formula  system  method  remark  quadrupole coupling C_Q of ¹⁷O [MHz]
InGaZnO4 in a low-density amorphous state at 4.75 g/cm³  O atom (bonded to 1 In, 1 Ga and 1 Zn; 3.80 Å from the defect) at interstitial H (charge -1; as a hydroxyl; nearest metals Ga at 2.4 Å, In at 2.5 Å, In at 2.6 Å, In at 2.8 Å and Ga at 3.0 Å)  LAK on r2SCAN geometries  such values missed their lab check; a learned potential made the glass; it may ionize in a larger cell; metals trap two of the electrons, and in HSE06 such forms are almost never as stable as charge +1  4.23